Crystal; Space group; System; Method; Remark; Result
amorphous In-Ga-Zn oxide (In:Ga:Zn = 1:3:6); -; "Ga atom (with a share of the trapped electrons; neighbours O at 1.86, 1.88 and 1.90 Å; nearest metal Zn at 2.45 Å; 1.64 Å from the defect) at an O vacancy (charge 0; the missing O was bonded to 1 Ga and 3 Zn; nearest metals Zn at 1.5 Å, Ga at 1.6 Å, Zn at 2.0 Å, Zn at 2.7 Å and Zn at 3.5 Å)"; r2SCAN; "not checked against measurements; a learned potential made the glass; with the core hole its sign may differ"; "initial-state contribution to the Ga 1s binding energy shift from the average over Ga atoms in the defect-free film -0.09 eV; initial-state Ga 1s core-level shift (CLS) from the same atom's binding energy in the pristine structure 0.03 eV"
carbon; No. 227; (O_C + V_C) complex, spin state with total moment 2 μB for defect charge 0 and 3 μB for defect charge -1; DD-r2SCAN; the spin is unsure; "(0/-) CTL above the VBM 2.91 eV; (0/-) CTL below the CBM 2.67 eV"